Computed values

## YPt2Cu in I4/mmm, tetragonal
BEEF-vdW results
calculated VBM–CBM gap: 0.0 eV

## KNaLiVSe4 in I-4
GGA-PBEsol results
remark: doubtful: two programs disagree under PBEsol
direction-averaged hole mass mh (harmonic mean): 2.026 mₑ

## IrSiTe in P21/c, monoclinic
PET-MAD-S 1.6 (machine-learned potential) results
bulk modulus: 136 GPa

## BaRh3B2 in P6/mmm
PET-MAD-S 1.6 (machine-learned potential) results
elastic modulus C44: 65.29 GPa
polycrystalline Poisson's ratio ν (Hill average): 0.282
speed of sound (longitudinal, polycrystalline): 5.654 km s⁻¹
isotropic aggregate VS: 3.115 km s⁻¹
Debye temperature (elastic): 427.9 K

## BiAlF6 in R-3, rhombohedral
HSE results
lowest optical phonon frequency at Γ (imaginary shown as negative): 76.45 cm^-1

## IrRhPt10 in C2/m, +3% biaxial strain in the (001) plane
GGA-PBEsol results
N(E) within ~0.4 eV of EF: 1.531 states/eV per atom
⟨σ∥⟩ (tension positive): 7.361 GPa

## CaCuPtSi2 in I-4m2, tetragonal
HSE12 results
calculated VBM–CBM gap: 0.0 eV

## PdRh3 in P4/mmm, tetragonal
r²SCAN results
bulk resistivity at room temperature: 9 μΩ·cm

## CuNi2Sn in P4/mmm
MS2 results
remark: doubtful: it includes the strain energy of another functional's geometry
E_mix (ref. Ni3Sn and Cu3Sn, both Pm-3m): -11.38 meV atom⁻¹

## CdZnTe2 in Pmn21
rSCAN results
calculated lowest direct bandgap: 1.318 eV

## Sr2PdO3 in Immm
GGA-PBEsol results
highest Γ-point phonon frequency of the simulation cell: 737.7 cm^-1

## BeCu2Cl4 in I-42m, at 8 GPa
r²SCAN results
remark: without LO-TO splitting
maximum zone-center phonon frequency (no LO-TO splitting): 584 cm^-1

## Pd7Ag in Fm-3m, cubic
MACE-MPA-0 (machine-learned potential) results
formation energy per atom: 0.0 eV per atom

## As4SiS8 in F-43m, cubic
r²SCAN results
lowest optical phonon frequency at Γ (imaginary shown as negative): 44.78 cm^-1
⟨ε∞⟩: 10.01
polarization-averaged long-wavelength refractive index: 3.163
ne − no: 0.000

## VCo5 in Cmmm, orthorhombic
GGA-PBEsol results
remark: doubtful
density ρ: 9.121 g/cm3
average nearest-neighbour interatomic distance: 2.432 Å
length of lattice vector a: 3.465 Å
b-axis length: 10.47 Å
cell parameter along the c axis: 3.468 Å
mean distance between the cobalt site and the 12 closest atoms: 2.455 Å

## Sc2AlSiGe in Imm2
HSE results
N(E) within ~0.2 eV of EF: 0.400 states/eV per atom
G_Hill: 58.92 GPa
Young's modulus E in the Hill approximation: 147.6 GPa
polycrystalline Poisson's ratio ν (Hill average): 0.253
speed of sound (longitudinal, polycrystalline): 6.653 km s⁻¹
isotropic aggregate VS: 3.828 km s⁻¹